Relaxed structures from a DFT study of As on Al's site near the interface of Al2O3 on cation-terminated In0.5Ga0.5As(001)

They can include metastable forms and reference structures, such as a clean host or a free molecule. Learned potentials proposed many of the starting structures, and made any amorphous part.

A periodic cell (Al57As49Ga28H2In28O98, charge +2), relaxed in HSE06:
262
Lattice="11.849 0 0 0 11.7451 0 0.4268 0.5867 31.418" pbc="T T T"
In 0.529 0.082 0.188
Ga 9.1 3.125 0.199
In 6.444 5.704 0.155
O 7.836 10.598 0.187
Ga 2.707 3.276 0.29
In 11.376 6.657 0.308
In 6.093 0.071 0.513
Ga 2.928 9.166 0.902
Ga 8.957 9.295 0.899
As 4.385 4.709 1.577
As 7.645 1.79 1.708
As 10.293 4.715 1.696
As 1.539 7.465 1.838
As 7.551 7.481 1.822
As 1.714 1.678 1.897
As 10.56 10.772 1.924
As 4.435 10.617 2.069
In 5.949 3.259 3.137
In 0.069 3.222 3.175
Ga 3.091 6.077 3.221
Ga 9.035 0.364 3.271
Ga 8.911 6.063 3.295
In 6.016 8.969 3.354
In 0.103 9.105 3.355
Ga 3.027 0.338 3.46
As 10.333 1.835 4.742
As 1.703 4.632 4.672
As 7.539 4.625 4.727
As 10.325 7.566 4.705
As 7.661 10.539 4.663
As 4.491 1.792 4.758
As 4.344 7.577 4.751
As 1.695 10.537 4.827
In 6.063 0.24 6.168
In 11.906 0.306 6.19
Ga 3.063 3.212 6.189
Ga 8.944 3.22 6.214
In 0.115 6.122 6.151
In 5.991 6.132 6.193
Ga 8.983 9.065 6.161
Ga 3.044 9.066 6.253
As 1.69 1.746 7.641
As 10.351 4.677 7.632
As 7.6 7.618 7.627
As 4.446 10.543 7.647
As 10.334 10.537 7.627
As 7.615 1.72 7.664
As 4.412 4.665 7.659
As 1.67 7.588 7.664
Ga 8.985 0.246 9.107
Ga 3.058 0.265 9.087
In 6.016 3.199 9.111
In 11.932 3.2 9.108
Ga 3.05 6.125 9.104
Ga 8.986 6.151 9.074
In 6.014 9.069 9.12
In 11.915 9.071 9.1
As 7.628 4.689 10.546
As 1.668 10.546 10.54
As 4.421 1.727 10.559
As 10.359 1.707 10.571
As 1.669 4.689 10.562
As 4.431 7.565 10.566
As 10.348 7.582 10.57
As 7.62 10.526 10.571
Ga 3.014 9.033 11.949
In 6.059 0.296 12.009
Ga 3.041 3.212 11.976
Ga 8.999 3.217 11.988
Ga 8.968 9.031 12.012
In 11.946 0.244 12.055
In 6.056 6.137 12.052
In 11.949 6.14 12.062
As 4.413 10.496 13.332
As 1.67 1.798 13.464
As 7.64 1.798 13.471
As 4.43 4.642 13.455
As 10.378 4.629 13.513
As 1.676 7.636 13.528
As 10.319 10.482 13.476
As 7.657 7.579 13.558
Ga 3.087 11.994 14.717
Ga 9 0.284 14.868
Ga 3.069 6.104 14.885
In 5.998 9.136 14.859
In 5.984 3.188 14.959
Ga 9.022 6.04 15.005
In 11.82 8.996 15.01
In 11.951 3.208 15.051
As 1.621 10.678 16.182
As 4.513 1.475 16.288
As 4.515 7.551 16.329
As 7.463 10.753 16.291
As 1.784 4.692 16.441
As 10.393 1.588 16.455
As 7.665 4.519 16.482
As 10.378 7.438 16.611
Ga 2.912 9.021 17.365
Ga 8.765 9.093 17.458
Ga 3.084 2.902 17.587
In 6.445 6.44 17.697
In 0.452 0.5 17.941
Ga 8.905 2.816 17.961
O 1.557 7.955 18.142
In 6.089 0.423 18.213
In 0.434 6.184 18.16
O 7.383 8.148 18.366
O 1.656 2.106 18.57
O 7.89 1.47 18.879
O 4.372 3.287 18.912
H 9.655 3.699 19.003
O 2.841 9.997 19.051
O 8.788 10.131 19.106
O 3.548 6.018 19.394
Al 1.378 8.986 19.532
O 4.35 0.675 19.559
O 0.731 4.614 19.657
Al 4.694 4.791 19.711
O 6.214 5.753 19.729
Al 7.241 9.313 19.698
O 5.74 10.221 19.689
O 11.537 9.34 19.816
O 11.71 11.752 19.883
Al 1.193 2.965 20.029
Al 10.239 10.637 20.068
Al 4.059 10.77 20.107
O 11.77 6.961 20.414
Al 4.399 2.216 20.524
Al 8.085 1.423 20.684
O 6.319 2.101 20.83
O 11.537 2.484 20.845
Al 3.143 6.83 20.816
O 2.285 8.319 20.906
O 9.653 0.472 21.072
O 2.657 2.975 21.054
Al 0.495 5.517 21.12
O 7.303 8.196 21.144
Al 6.305 6.727 21.194
O 4.889 4.007 21.315
Al 11.066 8.347 21.293
O 9.66 9.58 21.423
Al 11.508 0.789 21.541
O 8.61 3.068 21.451
Al 6.735 3.59 21.785
O 2.169 5.686 21.806
O 4.667 7.077 21.782
O 3.199 10.63 21.777
Al 10.347 3.26 21.933
O 7.434 11.879 21.88
O 4.348 1.185 22.132
O 11.035 4.9 22.156
O 7 5.421 22.298
O 1.28 0.944 22.373
Al 3.073 4.163 22.37
Al 8.571 8.538 22.418
Al 2.172 9.26 22.424
Al 6.036 1.032 22.522
O 9.94 7.388 22.457
O 0.371 9.018 22.509
Al 9.058 11.407 22.738
Al 2.91 12.136 22.795
O 10.932 11.42 22.994
O 11.037 2.421 23.338
O 6.59 2.66 23.258
Al 10.435 6.016 23.402
O 4.147 5.023 23.511
Al 4.07 6.807 23.469
O 1.676 3.776 23.592
O 2.901 8.108 23.59
O 8.533 9.842 23.642
Al 1.072 2.08 23.779
O 7.513 7.509 23.766
Al 11.845 10.19 23.8
O 8.944 1.059 23.924
As 7.473 5.817 23.945
O 9.018 5.148 24.051
O 1.804 10.308 24.058
O 2.823 1.326 24.332
O 6.256 12.164 24.294
Al 7.429 1.732 24.442
O 11.825 6.299 24.467
Al 1.29 5.048 24.801
O 5.078 6.97 24.848
Al 10.366 1.634 24.904
O 6.603 4.957 25.054
Al 8.174 8.944 25.143
Al 2.423 8.971 25.085
O 12.132 1.424 25.233
O 11.044 9.499 25.217
Al 4.623 5.042 25.271
O 6.378 9.545 25.408
O 2.779 5.681 25.451
O 9.395 7.528 25.503
Al 11.435 7.721 25.702
Al 6.095 11.265 25.812
Al 3.714 1.592 25.864
O 4.494 3.251 25.932
O 7.772 2.37 25.965
O 10.298 3.299 25.961
Al 5.346 8.246 26.035
O 1.277 8.234 26.174
O 3.691 8.883 26.277
O 9.786 12.208 26.325
O 1.046 4.264 26.371
Al 8.705 3.675 26.538
O 4.625 11.925 26.467
O 8.64 9.707 26.685
Al 10.353 10.46 26.682
Al 0.804 1 26.828
O 2.422 1.525 27.119
O 4.543 5.457 27.073
O 11.081 6.588 27.071
Al 9.313 6.728 27.073
O 6.563 7.523 27.144
O 12.155 11.129 27.056
Al 11.55 3.581 27.206
Al 2.594 5.087 27.181
O 6.976 11.958 27.242
Al 8.453 1.169 27.39
O 8.562 5.187 27.356
Al 2.603 8.114 27.633
Al 4.842 3.729 27.739
O 11.613 1.977 27.921
O 1.879 6.483 28.051
Al 7.629 8.928 28.058
O 8.551 2.881 28.186
Al 5.588 6.398 28.232
O 10.85 9.447 28.198
O 3.106 3.813 28.314
O 4.929 2.115 28.383
O 4.169 7.637 28.441
Al 5.435 12.127 28.354
Al 12.057 6.219 28.482
O 8.837 7.551 28.493
O 6.043 9.752 28.458
O 6.186 4.674 28.623
Al 0.412 10.366 28.62
O 11.779 4.482 28.742
O 1.992 9.523 28.718
Al 3.101 1.958 28.775
Al 7.885 4.362 28.894
O 9.225 0.568 28.972
O 3.739 11.913 29.124
Al 10.791 1.277 29.348
Al 9.983 8.529 29.477
Al 5.204 8.619 29.476
O 8.494 9.658 29.459
O 11.384 7.197 29.707
O 6.179 7.173 29.829
Al 3.052 10.5 29.792
O 11.831 11.649 29.785
O 1.704 2.082 29.928
Al 8.088 11.271 29.859
O 6.522 12.107 29.858
Al 0.67 3.519 30.1
O 10.894 2.658 30.568
O 8.304 4.744 30.557
O 4.205 9.426 30.626
H 4.14 3.147 30.733
O 1.539 4.61 31.122
O 10.414 8.839 31.194
O 2.187 10.794 31.281

A periodic cell (Al57As49Ga28H2In28O98, charge +2), relaxed in HSE06:
262
Lattice="11.849 0 0 0 11.7451 0 0.4268 0.5867 31.418" pbc="T T T"
In 0.533 0.077 0.143
Ga 9.073 3.146 0.089
In 6.501 5.675 0.055
O 7.917 10.623 0.166
Ga 2.693 3.33 0.26
In 11.416 6.618 0.305
In 6.146 0.045 0.492
Ga 2.942 9.137 0.86
Ga 8.991 9.282 0.893
As 4.409 4.74 1.532
As 7.658 1.813 1.66
As 10.265 4.699 1.657
As 1.72 1.687 1.845
As 1.557 7.459 1.837
As 7.545 7.476 1.772
As 10.586 10.773 1.913
As 4.443 10.606 2.019
In 0.061 3.218 3.137
In 5.952 3.268 3.097
Ga 9.046 0.376 3.236
Ga 3.116 6.077 3.208
Ga 8.906 6.068 3.259
In 6.02 8.963 3.323
In 0.118 9.107 3.348
Ga 3.038 0.343 3.413
As 1.704 4.627 4.642
As 7.664 10.543 4.632
As 4.497 1.794 4.726
As 10.338 1.837 4.726
As 7.542 4.627 4.704
As 4.358 7.58 4.744
As 10.327 7.563 4.683
As 1.713 10.548 4.808
In 6.067 0.242 6.145
In 0.12 6.119 6.131
Ga 8.985 9.069 6.14
In 11.914 0.306 6.177
Ga 3.063 3.209 6.167
Ga 8.947 3.225 6.197
In 6 6.129 6.186
Ga 3.054 9.074 6.243
As 1.692 1.749 7.636
As 4.411 4.664 7.649
As 10.354 4.68 7.625
As 7.605 7.623 7.621
As 10.336 10.539 7.618
As 4.454 10.551 7.642
As 7.615 1.723 7.652
As 1.672 7.591 7.652
Ga 8.985 0.25 9.102
Ga 3.06 0.269 9.087
In 6.014 3.198 9.108
In 11.933 3.202 9.106
Ga 3.05 6.128 9.099
Ga 8.989 6.154 9.073
In 6.017 9.071 9.118
In 11.916 9.071 9.095
As 7.625 4.69 10.549
As 1.667 10.547 10.543
As 4.419 1.731 10.569
As 10.357 1.711 10.576
As 1.667 4.694 10.568
As 4.43 7.569 10.57
As 10.349 7.585 10.579
As 7.62 10.531 10.577
In 6.054 0.295 12.022
Ga 3.036 3.217 11.989
Ga 8.995 3.22 11.999
Ga 3.012 9.036 11.96
Ga 8.966 9.034 12.024
In 11.943 0.246 12.063
In 6.053 6.137 12.061
In 11.947 6.143 12.078
As 4.406 10.498 13.356
As 1.66 1.804 13.482
As 7.633 1.802 13.488
As 4.424 4.648 13.476
As 10.369 4.636 13.536
As 1.673 7.641 13.55
As 10.319 10.484 13.494
As 7.654 7.578 13.575
Ga 3.076 12 14.741
Ga 8.994 0.284 14.883
Ga 3.065 6.11 14.915
In 5.988 9.126 14.881
In 5.978 3.193 14.982
Ga 9.021 6.052 15.041
In 11.814 8.997 15.039
In 11.937 3.21 15.076
As 1.609 10.689 16.214
As 4.505 1.482 16.316
As 7.462 10.741 16.308
As 4.511 7.547 16.375
As 10.37 1.594 16.485
As 7.651 4.529 16.52
As 1.775 4.694 16.473
As 10.387 7.434 16.656
Ga 2.898 9.026 17.393
Ga 8.764 9.09 17.492
Ga 3.083 2.913 17.621
In 6.439 6.438 17.768
In 0.431 0.515 17.975
Ga 8.876 2.82 17.995
In 6.085 0.407 18.22
In 0.462 6.175 18.233
O 1.538 7.965 18.169
O 7.398 8.137 18.42
O 1.633 2.134 18.591
O 7.838 1.499 18.929
O 4.361 3.312 18.959
H 9.628 3.687 19.051
O 2.834 9.996 19.081
O 8.771 10.151 19.128
O 3.444 6.007 19.515
O 4.356 0.683 19.591
Al 1.378 8.982 19.57
Al 7.231 9.316 19.732
O 5.733 10.228 19.691
O 0.726 4.651 19.766
Al 4.637 4.817 19.779
O 6.142 5.804 19.82
O 11.543 9.359 19.859
O 11.661 11.79 19.916
Al 1.174 2.985 20.054
Al 10.226 10.655 20.092
Al 4.057 10.774 20.122
O 11.769 6.969 20.506
Al 4.389 2.217 20.553
Al 8.029 1.465 20.733
O 11.503 2.524 20.842
O 6.286 2.156 20.914
O 2.271 8.31 20.946
Al 3.096 6.804 20.965
O 9.605 0.523 21.114
O 2.639 2.958 21.071
Al 0.443 5.523 21.247
O 7.218 8.236 21.219
Al 6.177 6.781 21.294
Al 11.053 8.367 21.34
O 4.837 4.028 21.381
O 9.643 9.587 21.419
O 8.55 3.129 21.518
Al 11.465 0.84 21.585
O 3.205 10.624 21.785
Al 10.305 3.277 21.936
Al 6.69 3.639 21.886
O 7.388 11.923 21.937
O 2.136 5.666 21.99
O 4.559 6.94 21.967
O 4.32 1.201 22.178
O 10.93 4.922 22.261
O 1.271 0.944 22.38
Al 3.078 4.087 22.41
Al 8.549 8.604 22.438
Al 2.183 9.257 22.447
O 6.886 5.527 22.461
O 9.885 7.419 22.48
Al 6.003 1.072 22.597
O 0.367 9.039 22.555
Al 9.032 11.492 22.779
Al 2.888 12.103 22.813
O 10.907 11.449 23.011
O 11.023 2.365 23.281
O 6.532 2.708 23.366
Al 10.283 6.07 23.492
O 1.648 3.753 23.605
O 2.941 8.124 23.612
O 4.202 4.771 23.659
O 8.569 9.932 23.656
Al 1.057 2.069 23.782
Al 3.826 6.576 23.755
Al 11.844 10.239 23.817
O 8.888 1.139 23.949
O 7.622 7.675 23.861
As 7.123 6.074 24.099
O 1.826 10.345 24.054
O 8.817 5.299 24.274
O 6.208 0.461 24.374
O 2.813 1.266 24.366
O 11.744 6.357 24.457
Al 7.383 1.761 24.562
O 5.421 6.886 24.61
Al 1.218 5.127 24.707
Al 10.345 1.689 24.904
Al 2.442 8.994 25.066
O 12.118 1.478 25.24
Al 4.902 4.519 25.238
O 6.707 4.833 25.197
O 2.685 5.959 25.19
Al 8.272 9.021 25.159
O 11.043 9.583 25.244
O 6.444 9.571 25.399
O 9.481 7.605 25.555
Al 11.437 7.802 25.719
O 10.302 3.438 25.783
Al 8.642 4.132 25.792
Al 3.698 1.4 25.897
Al 5.46 8.228 25.935
Al 6.131 11.256 25.873
O 7.861 2.575 25.983
O 4.632 2.961 25.98
O 1.289 8.328 26.183
O 3.777 8.743 26.166
O 9.782 0.549 26.298
O 1.086 4.337 26.294
O 4.612 11.779 26.551
O 8.655 9.766 26.727
Al 10.348 10.556 26.729
Al 0.772 1.061 26.841
O 4.531 5.347 26.833
Al 2.628 5.117 27.041
O 6.624 7.434 27.022
O 2.423 1.477 27.142
Al 11.498 3.682 27.11
O 11.15 6.607 27.064
Al 9.389 6.716 27.081
O 12.13 11.19 27.068
O 8.665 5.135 27.239
O 6.987 12.103 27.207
Al 8.493 1.332 27.402
Al 2.638 8.109 27.576
Al 4.853 3.666 27.762
O 11.58 2.079 27.863
O 1.936 6.482 27.96
Al 5.621 6.35 28.107
Al 7.684 8.897 28.067
O 3.118 3.825 28.204
O 10.871 9.472 28.215
O 4.211 7.557 28.348
O 8.656 2.762 28.446
O 6.074 9.672 28.371
Al 5.46 12.134 28.385
O 4.93 2.104 28.485
O 6.229 4.653 28.454
Al 12.129 6.238 28.467
O 8.883 7.527 28.486
Al 0.435 10.402 28.615
Al 7.962 4.292 28.745
O 11.806 4.517 28.682
O 2.029 9.533 28.652
Al 3.1 1.947 28.789
O 9.303 12.167 28.874
O 3.756 11.906 29.152
Al 10.742 1.349 29.285
Al 5.222 8.558 29.408
Al 10.03 8.519 29.486
O 8.492 9.59 29.506
O 6.214 7.12 29.718
O 11.464 7.219 29.692
O 11.858 11.733 29.738
Al 3.074 10.474 29.766
Al 8.155 11.239 29.837
O 6.559 12.019 29.842
O 1.716 2.127 29.907
Al 0.663 3.549 30.051
O 8.3 4.79 30.442
O 10.902 2.694 30.537
O 4.215 9.362 30.561
H 4.12 3.243 30.669
O 1.526 4.662 31.068
O 10.458 8.819 31.2
O 2.182 10.755 31.24

A periodic cell (Al57As49Ga28H2In28O98, charge +1, net moment 1 μB), relaxed in HSE06:
262
Lattice="11.849 0 0 0 11.7451 0 0.4268 0.5867 31.418" pbc="T T T"
In 6.493 5.649 0.04
In 0.514 0.08 0.115
Ga 9.068 3.13 0.074
O 7.894 10.59 0.143
Ga 2.671 3.313 0.249
In 11.403 6.604 0.271
In 6.144 0.034 0.48
Ga 2.931 9.133 0.855
Ga 8.979 9.263 0.866
As 4.399 4.726 1.531
As 10.259 4.692 1.649
As 7.653 1.801 1.656
As 1.706 1.671 1.842
As 1.542 7.449 1.823
As 7.537 7.459 1.763
As 10.571 10.76 1.894
As 4.439 10.599 2.016
In 0.058 3.216 3.126
In 5.947 3.259 3.09
Ga 9.042 0.364 3.226
Ga 3.11 6.073 3.196
Ga 8.903 6.061 3.249
In 6.019 8.954 3.311
In 0.108 9.101 3.331
Ga 3.033 0.336 3.405
As 1.701 4.626 4.639
As 7.659 10.537 4.63
As 4.491 1.789 4.724
As 10.335 1.831 4.718
As 7.539 4.621 4.7
As 4.354 7.577 4.739
As 10.322 7.561 4.679
As 1.705 10.54 4.8
In 6.066 0.242 6.142
In 0.12 6.121 6.126
Ga 8.985 9.069 6.137
In 11.914 0.306 6.17
Ga 3.062 3.211 6.163
Ga 8.947 3.222 6.192
In 6 6.129 6.179
Ga 3.053 9.073 6.236
As 1.692 1.75 7.633
As 4.412 4.666 7.648
As 10.354 4.681 7.622
As 7.605 7.624 7.619
As 10.338 10.541 7.617
As 4.453 10.552 7.641
As 7.615 1.724 7.651
As 1.673 7.593 7.65
Ga 3.065 0.275 9.087
Ga 8.99 0.256 9.103
In 6.019 3.204 9.109
In 11.939 3.209 9.106
Ga 3.054 6.134 9.101
Ga 8.994 6.159 9.072
In 6.021 9.077 9.119
In 11.921 9.078 9.097
As 7.63 4.7 10.549
As 1.673 10.556 10.544
As 4.424 1.738 10.571
As 10.363 1.72 10.578
As 1.671 4.702 10.571
As 4.435 7.577 10.573
As 10.355 7.591 10.579
As 7.625 10.539 10.58
In 6.063 0.306 12.032
Ga 3.046 3.229 11.995
Ga 9.004 3.236 12.002
Ga 3.022 9.05 11.967
Ga 8.976 9.045 12.028
In 11.956 0.261 12.068
In 6.061 6.148 12.069
In 11.954 6.154 12.087
As 4.416 10.511 13.367
As 1.671 1.82 13.488
As 7.642 1.822 13.489
As 10.376 4.649 13.544
As 4.433 4.661 13.484
As 10.333 10.496 13.493
As 7.663 7.592 13.577
As 1.686 7.653 13.553
Ga 3.093 0.278 14.755
Ga 9.01 0.304 14.881
Ga 3.08 6.129 14.933
In 6.003 9.139 14.896
In 5.99 3.211 14.999
In 11.833 9.015 15.046
In 11.954 3.232 15.091
Ga 9.03 6.071 15.054
As 1.63 10.706 16.22
As 4.52 1.503 16.336
As 7.473 10.777 16.298
As 4.536 7.555 16.392
As 10.387 1.608 16.485
As 7.657 4.554 16.535
As 1.787 4.719 16.488
As 10.405 7.454 16.655
Ga 2.927 9.044 17.402
Ga 8.781 9.121 17.469
Ga 3.108 2.946 17.648
In 6.447 6.441 17.833
In 0.453 0.532 17.983
Ga 8.889 2.836 17.997
O 1.563 7.989 18.165
In 6.101 0.422 18.25
In 0.481 6.205 18.263
O 7.397 8.178 18.367
O 1.655 2.15 18.596
O 7.853 1.521 18.929
O 4.382 3.359 18.977
H 9.654 3.708 19.038
O 2.86 10.015 19.085
O 8.792 10.171 19.102
O 3.487 6.052 19.538
O 4.366 0.72 19.6
Al 1.406 8.992 19.58
Al 7.244 9.332 19.706
O 5.757 10.281 19.657
O 0.765 4.659 19.756
Al 4.667 4.853 19.828
O 11.569 9.372 19.839
O 6.178 5.827 19.881
O 11.675 11.806 19.91
Al 1.195 2.992 20.069
Al 10.243 10.668 20.083
Al 4.073 10.807 20.131
O 11.801 6.978 20.466
Al 4.416 2.256 20.575
Al 8.041 1.508 20.74
O 11.515 2.538 20.836
O 6.307 2.217 20.915
Al 3.148 6.83 21.007
O 2.299 8.326 20.956
O 9.617 0.539 21.103
O 2.654 2.969 21.085
Al 0.486 5.54 21.234
O 7.246 8.258 21.155
Al 11.064 8.369 21.319
O 4.832 4.05 21.42
Al 6.238 6.788 21.4
O 9.667 9.587 21.386
O 8.582 3.146 21.525
Al 11.472 0.859 21.588
O 3.219 10.636 21.791
Al 10.329 3.299 21.947
Al 6.722 3.691 21.943
O 7.397 11.949 21.915
O 2.156 5.68 21.988
O 4.592 6.96 22.019
O 4.34 1.209 22.174
O 10.98 4.936 22.229
O 1.284 0.956 22.368
Al 3.089 4.104 22.433
Al 8.562 8.629 22.413
O 6.934 5.524 22.534
O 9.908 7.422 22.458
O 0.372 9.049 22.53
Al 2.188 9.266 22.464
Al 6.02 1.082 22.599
Al 9.041 11.527 22.771
Al 2.901 12.125 22.803
O 10.918 11.463 23
O 11.041 2.364 23.277
O 6.546 2.679 23.367
Al 10.305 6.06 23.468
O 1.641 3.757 23.608
O 2.907 8.119 23.637
O 8.602 9.991 23.633
O 4.175 4.775 23.702
O 7.552 7.814 23.7
Al 1.058 2.071 23.783
Al 3.822 6.583 23.822
Al 11.83 10.233 23.803
O 8.895 1.164 23.941
O 1.807 10.344 24.061
O 8.955 5.168 24.246
As 7.256 6.109 24.236
O 2.814 1.272 24.358
O 11.759 6.365 24.439
O 6.218 12.185 24.373
Al 7.382 1.745 24.578
Al 1.203 5.118 24.72
O 5.307 6.886 24.745
Al 10.347 1.677 24.909
Al 2.41 9 25.088
Al 8.209 9.016 25.079
O 12.12 1.454 25.235
Al 4.967 4.527 25.244
O 6.75 4.63 25.18
O 2.646 5.957 25.242
O 11.031 9.557 25.222
O 6.397 9.561 25.406
O 9.432 7.571 25.487
Al 11.419 7.782 25.689
O 10.279 3.368 25.805
Al 8.604 4.083 25.759
Al 3.688 1.409 25.895
Al 6.115 11.243 25.874
O 7.87 2.495 26.031
O 4.609 2.962 25.987
Al 5.403 8.22 25.96
O 1.256 8.318 26.196
O 3.728 8.792 26.214
O 9.777 0.509 26.291
O 1.055 4.314 26.299
O 4.603 11.789 26.55
O 8.627 9.722 26.68
Al 10.319 10.517 26.699
Al 0.757 1.032 26.838
O 4.534 5.322 26.863
Al 2.619 5.107 27.029
O 11.11 6.596 27.033
Al 9.343 6.686 27.023
O 2.406 1.46 27.137
Al 11.471 3.648 27.108
O 6.587 7.457 27.073
O 12.118 11.161 27.058
O 8.662 5.087 27.222
O 6.976 12.06 27.228
Al 8.484 1.299 27.398
Al 2.602 8.096 27.582
Al 4.84 3.65 27.76
O 11.577 2.051 27.874
O 1.907 6.461 27.966
Al 7.643 8.864 28.023
Al 5.599 6.325 28.115
O 3.097 3.807 28.206
O 10.835 9.458 28.204
Al 12.091 6.217 28.43
O 4.178 7.541 28.357
O 8.861 7.494 28.445
O 6.044 9.681 28.388
Al 5.436 12.108 28.378
O 4.913 2.087 28.493
O 8.69 2.719 28.487
O 6.23 4.626 28.473
Al 0.395 10.388 28.61
Al 7.969 4.259 28.728
O 11.77 4.498 28.678
O 1.984 9.512 28.677
Al 3.084 1.934 28.776
O 9.277 12.117 28.867
O 3.728 11.887 29.146
Al 10.689 1.34 29.272
Al 5.196 8.546 29.403
Al 9.992 8.486 29.452
O 8.449 9.543 29.484
O 6.173 7.1 29.738
O 11.43 7.189 29.669
O 11.825 11.726 29.735
Al 3.043 10.459 29.763
Al 8.113 11.194 29.808
O 6.532 12.006 29.847
O 1.713 2.116 29.917
Al 0.648 3.535 30.032
O 8.298 4.772 30.436
O 10.893 2.673 30.543
O 4.188 9.35 30.563
H 4.122 3.247 30.675
O 1.5 4.642 31.069
O 10.436 8.798 31.172
O 2.169 10.757 31.249
